Calculated properties

[LAK on r2SCAN geometries] a-InGaZnO4 (cooling rate 3 K/ps), O atom (of a hydroxyl; neighbours Zn at 2.08 Å (which has 3 O), In at 2.15 Å (6 O), In at 2.43 Å (6 O); H at 0.968 Å; 0.97 Å from the defect) at interstitial H (charge -1; as a hydroxyl; nearest metals Zn at 2.5 Å, In at 2.6 Å, In at 2.7 Å, In at 2.7 Å and In at 2.7 Å) (remark: such values missed their lab check; a learned potential made the glass; metals trap two of the electrons, and in HSE06 such forms are almost never as stable as charge +1; includes a lasting rearrangement of the glass): ¹⁷O quadrupole coupling C_Q (eQV_zz/h) = -6.37 MHz, electric field gradient asymmetry parameter = 0.20
[LAK on r2SCAN geometries] In-Ga-Zn oxide (amorphous, 2:1:3 metal atomic ratio), O atom (bonded to 2 In, 1 Ga and 1 Zn; 3.08 Å from the defect) at an O vacancy holding one H (charge -1; as H on metal; the missing O was bonded to 2 In and 1 Ga; nearest metals In at 1.9 Å, Ga at 1.9 Å, In at 2.4 Å, Zn at 2.6 Å and Zn at 3.3 Å) (remark: such values missed their lab check; a learned potential made the glass; it may ionize in a larger cell; metals trap two of the electrons, and in HSE06 such forms are almost never as stable as charge +1): ¹⁷O quadrupole coupling C_Q (eQV_zz/h) = 3.49 MHz
[r2SCAN] In-Ga-Zn oxide (amorphous, 2:3:1 metal atomic ratio), O atom (bonded to 2 In and 1 Ga; 3.13 Å from the defect) at an O vacancy (charge +2; the missing O was bonded to 1 In and 2 Ga; nearest metals Ga at 1.9 Å, Ga at 2.3 Å, In at 2.5 Å, In at 3.0 Å and Ga at 3.2 Å) (remark: such values missed their lab check; a learned potential made the glass): ¹⁷O quadrupole coupling C_Q (eQV_zz/h) = 5.16 MHz, electric field gradient asymmetry parameter = 0.29
[r2SCAN with semicore states] amorphous Ga2O3, O atom (bonded to 2 Ga at 1.77 to 1.79 Å), defect-free, quenched sample 8 (remark: such values missed their lab check; a learned potential made the glass): ¹⁷O quadrupole coupling C_Q (eQV_zz/h) = -5.72 MHz
[LAK on r2SCAN geometries] a-Ga-Zn-O (cation ratio Ga:Zn = 2:1), O atom (bonded to 2 Ga and 1 Zn; 3.86 Å from the defect) at interstitial H (charge -1; as a hydroxyl; nearest metals Ga at 2.3 Å, Zn at 2.4 Å, Ga at 2.5 Å, Ga at 2.5 Å and Zn at 2.7 Å) (remark: such values missed their lab check; a learned potential made the glass; metals trap two of the electrons; includes a lasting rearrangement of the glass): ¹⁷O quadrupole coupling C_Q (eQV_zz/h) = 5.12 MHz
[LAK on r2SCAN geometries] In-Ga-Zn oxide (amorphous, 1:4:1 metal atomic ratio), O atom (bonded to 1 In and 2 Ga; 2.87 Å from the defect) at an O vacancy holding one H (charge -1; as H on metal; the missing O was bonded to 1 In, 2 Ga and 1 Zn; nearest metals Zn at 2.1 Å, In at 2.2 Å, Ga at 2.2 Å, Ga at 2.8 Å and Zn at 3.1 Å) (remark: such values missed their lab check; a learned potential made the glass; it may ionize in a larger cell; metals trap two of the electrons, and in HSE06 such forms are almost never as stable as charge +1): ¹⁷O quadrupole coupling C_Q (eQV_zz/h) = 3.45 MHz
[HSE06 on r2SCAN geometries] In-Ga-Zn oxide (amorphous, 3:2:1 metal atomic ratio), O atom (bonded to 3 In; to 4 In without the defect; 2.41 Å from the defect) at an O vacancy holding one H (charge +1; as H on metal; the missing O was bonded to 2 In, 1 Ga and 1 Zn; nearest metals Ga at 1.9 Å, Zn at 2.1 Å, In at 2.3 Å, In at 2.7 Å and In at 3.2 Å) (remark: such values missed their lab check; a learned potential made the glass): ¹⁷O quadrupole coupling C_Q (eQV_zz/h) = 4.85 MHz
[LAK on r2SCAN geometries] a-In-Zn-O (cation ratio In:Zn = 1:3), O atom (bonded to 1 In and 3 Zn; 3.04 Å from the defect) at interstitial H (charge -1; as H on metal; nearest metals Zn at 1.5 Å, Zn at 1.8 Å, Zn at 2.1 Å, Zn at 2.7 Å and Zn at 3.1 Å) (remark: such values missed their lab check; a learned potential made the glass; usually not the lowest form at this charge): ¹⁷O quadrupole coupling C_Q (eQV_zz/h) = 2.78 MHz
[r2SCAN with semicore states] amorphous In-Zn oxide (In:Zn = 1:1), O atom (bonded to 2 In and 2 Zn at 1.96 to 2.19 Å), defect-free, quenched sample 7 (remark: such values missed their lab check; a learned potential made the glass): ¹⁷O quadrupole coupling C_Q (eQV_zz/h) = -2.41 MHz
[r2SCAN with semicore states] amorphous In-Zn oxide (In:Zn = 5:1), O atom (bonded to 3 In and 1 Zn at 1.94 to 2.42 Å), defect-free, quenched sample 3 (remark: such values missed their lab check; a learned potential made the glass): ¹⁷O quadrupole coupling C_Q (eQV_zz/h) = -1.56 MHz
[r2SCAN] amorphous In-Ga oxide (In:Ga = 1:2), O atom (bonded to 1 In and 2 Ga; 2.76 Å from the defect) at interstitial H (charge -1; as H on metal; nearest metals Ga at 1.7 Å, In at 1.9 Å, Ga at 3.0 Å, Ga at 3.3 Å and In at 3.3 Å) (remark: such values missed their lab check; a learned potential made the glass; usually not the lowest form at this charge): ¹⁷O quadrupole coupling C_Q (eQV_zz/h) = 4.95 MHz, electric field gradient asymmetry parameter = 0.72
[r2SCAN with semicore states] In-Ga-Zn oxide (amorphous, 5:1:3 metal atomic ratio), O atom (bonded to 1 In and 3 Zn at 1.97 to 2.27 Å), defect-free, quenched sample 5 (remark: such values missed their lab check; a learned potential made the glass): ¹⁷O quadrupole coupling C_Q (eQV_zz/h) = -1.58 MHz